Computed values

## tetragonal TiBaO3, palladium interstitial (Pd_i)
DD-RSH-CAM results
remark: the perfect host is probably unstable at 0 K
r_min(Pd–O), charge state q = +4: 1.93 Å
r_min(Pd–O), charge state q = +2: 1.99 Å
r_min(Pd–O), charge state q = +1: 2.13 Å
r_min(Pd–O), charge state q = 0: 2.00 Å